[r²SCAN+rVV10] Na2MnZr2Se6 (space group C2/m, No. 12): distance to the next valence band of its spin = 0.07 eV
[DFT-r2SCAN] LaTiIr2Zn (space group I-4m2) (remark: metallic, and in good metals electrons carry most of the heat): bulk over shear modulus = 5.11, longitudinal sound speed = 3.98 km/s, transverse sound speed = 1.57 km/s, mean sound speed = 1.78 km/s, Debye temperature = 198 K, minimum lattice thermal conductivity = 0.55 W/(m K)